Simulation summary

| Compound | System | Functional | Result |
|---|---|---|---|
| gaseous B(allyl)Me2⁺ | doublet, cation of: (allyl)dimethylborane | ωB97X-D3(BJ) | ZPE correction 3.989 eV |
| gaseous HfCl3(OPh) | name: trichloro(phenoxo)hafnium | ωB97X-D3(BJ) | ZPE correction 2.697 eV |
| gaseous Nb(NtBu)(OH)⁺ | doublet, cation of: (tert-butylimido)(hydroxo)niobium | ωB97X-D3(BJ) | ZPE correction 3.832 eV |
| gaseous InEt2⁺ | singlet, cation of: diethylindium | ωB97X-D3(BJ) | ZPE correction 3.557 eV |
| gaseous GaHF2 | name: difluorohydridogallium | ωB97X-D3(BJ) | ZPE correction 0.298 eV |
| gaseous RuI2(CO)2⁻ | doublet, anion of: dicarbonyldiiodoruthenium | ωB97X-D3(BJ) | ZPE correction 0.495 eV; lowest harmonic vibrational wavenumber 25 cm-1; highest ν_harm 2111 cm-1 |
| gaseous GaClI2⁺ | doublet, cation of: chlorodiiodogallium | ωB97X-D3(BJ) | ZPE correction 0.077 eV |
| gaseous Co(allyl)(CO)2 | name: (allyl)dicarbonylcobalt | ωB97X-D3(BJ) | ZPE correction 2.402 eV |
| gaseous InCl3⁺ | doublet, cation of: indium trichloride | ωB97X-D3(BJ) | ZPE correction 0.088 eV |
| gaseous SnCl2(NHMe2)⁺ | doublet, cation of: dichloro(dimethylamine)tin | ωB97X-D3(BJ) | ZPE correction 2.692 eV |
| gaseous Zn(SiMe3)⁻ | singlet, anion of: (trimethylsilyl)zinc | ωB97X-D3(BJ) | ZPE correction 2.980 eV |
| gaseous MoSF3 | name: trifluorosulfidomolybdenum | ωB97X-D3(BJ) | ZPE correction 0.216 eV; lowest harmonic vibrational wavenumber 105 cm-1; highest ν_harm 705 cm-1 |
| gaseous B(NMe3) | name: (trimethylamine)boron | ωB97X-D3(BJ) | ZPE correction 3.373 eV |
| gaseous Mo(EtCp) | name: (ethylcyclopentadienyl)molybdenum | ωB97X-D3(BJ) | ZPE correction 3.804 eV |
| gaseous Cu(allyl)2 | name: bis(allyl)copper | ωB97X-D3(BJ) | ZPE correction 3.758 eV |
| gaseous Al(CF3) | name: (trifluoromethyl)aluminium | ωB97X-D3(BJ) | ZPE correction 0.345 eV; lowest harmonic vibrational wavenumber 110 cm-1; highest ν_harm 1207 cm-1 |
| gaseous MgH(NHMe)⁺ | doublet, cation of: hydrido(methylamido)magnesium | ωB97X-D3(BJ) | ZPE correction 1.554 eV; lowest harmonic vibrational wavenumber 120 cm-1; highest ν_harm 3486 cm-1 |
| gaseous V(OH)4⁺ | singlet, cation of: tetrahydroxovanadium | ωB97X-D3(BJ) | ZPE correction 1.454 eV |
| gaseous Ge(O)Me | name: methyloxogermanium | ωB97X-D3(BJ) | ZPE correction 1.035 eV; lowest harmonic vibrational wavenumber 77 cm-1; highest ν_harm 3200 cm-1 |
| gaseous GeClBr | name: bromochlorogermylene | ωB97X-D3(BJ) | ZPE correction 0.053 eV |
| gaseous Sn(SiH3)3⁻ | singlet, anion of: tris(silyl)tin | ωB97X-D3(BJ) | ZPE correction 1.984 eV |
| gaseous Mo(NtBu)2Br2⁺ | doublet, cation of: dibromobis(tert-butylimido)molybdenum | ωB97X-D3(BJ) | ZPE correction 6.948 eV |
| gaseous Si(NCO)3⁻ | singlet, anion of: tris(isocyanato)silicon | ωB97X-D3(BJ) | ZPE correction 1.114 eV |
| gaseous Mo(NtBu)H2⁻ | quartet, anion of: (tert-butylimido)dihydridomolybdenum | ωB97X-D3(BJ) | ZPE correction 3.687 eV |
| gaseous W(OMe)2⁺ | quartet, cation of: dimethoxotungsten | ωB97X-D3(BJ) | ZPE correction 2.309 eV |
| gaseous MoCl2Br⁺ | triplet, cation of: bromodichloromolybdenum | ωB97X-D3(BJ) | ZPE correction 0.095 eV |
| gaseous AsF2⁻ | singlet, anion of: arsenic difluoride | ωB97X-D3(BJ) | ZPE correction 0.084 eV |
| gaseous AsH(vinyl)⁻ | singlet, anion of: hydrido(vinyl)arsenic | ωB97X-D3(BJ) | ZPE correction 1.310 eV; lowest harmonic vibrational wavenumber 310 cm-1; highest ν_harm 3185 cm-1 |
| gaseous Sn(OAc)⁺ | singlet, cation of: (acetato)tin | ωB97X-D3(BJ) | ZPE correction 1.393 eV; lowest harmonic vibrational wavenumber 59 cm-1; highest ν_harm 3209 cm-1 |
| gaseous Ga(NHMe)3 | name: tris(methylamido)gallium | ωB97X-D3(BJ) | ZPE correction 4.408 eV |
| gaseous AlBr3(PMe3)⁻ | doublet, anion of: tribromo(trimethylphosphine)aluminium | ωB97X-D3(BJ) | ZPE correction 3.220 eV |
| gaseous IrCl2(OH)⁺ | doublet, cation of: dichloro(hydroxo)iridium | ωB97X-D3(BJ) | ZPE correction 0.460 eV; lowest harmonic vibrational wavenumber 82 cm-1; highest ν_harm 3655 cm-1 |